First-principles data

Task: estimate the HSE06 ΔSCF on r²SCAN+rVV10 geometries result for a surface O atom (bonded to 2 Hf, and to Al of the adsorbate; 0.2 Å below the adsorbate-free surface's top heavy atom) beside intact adsorbed AlCl3 on (001)-oriented monoclinic HfO2 after surface hydroxylation (7.6 × 10¹⁴ OH/cm² in bridging sites) (at a coverage of 0.95/nm²) (remark: its lab check passed, but had no case like this; at best metastable, as a reacted form is lower).
Answer: O 1s BE (vs. E_vac of the adsorbate-free surface, one-point calibration to experiment) 535.75 eV and O 1s BE shift from the substrate signal 0.44 eV